When LuYSb<sub>2</sub> (space group R-3m) is calculated with DFT (PBEsol), the intrinsic resistivity at 300 K is 17.2 μΩ·cm.

We ran DFT (PBEsol) on SrMgIn<sub>3</sub> (space group I-4m2) and found that its intrinsic resistivity at 300 K is 20.8 μΩ·cm.

When PbThTe (space group P4/nmm) is calculated with r2SCAN meta-GGA, the intrinsic resistivity at 300 K is 13.6 μΩ·cm.

We ran DFT (PBEsol) on Ba2Cd2I (space group P63/mmc) and found that its intrinsic resistivity at 300 K is 52.4 μΩ·cm.

When BaCd (space group Pm-3m) is calculated with r2SCAN meta-GGA, the intrinsic resistivity at 300 K is 26.6 μΩ·cm.

We ran r2SCAN meta-GGA on YPd2Be5 (space group P-6m2) and found that its intrinsic resistivity at 300 K is 27.8 μΩ·cm.

We ran DFT (PBEsol) on CsCaAuHg<sub>3</sub> (space group P3m1) and found that its intrinsic resistivity at 300 K is 41.5 μΩ·cm.

We ran r2SCAN meta-GGA on YAl<sub>2</sub>C<sub>2</sub> (space group P-3m1) and found that its intrinsic resistivity at 300 K is 16.6 μΩ·cm.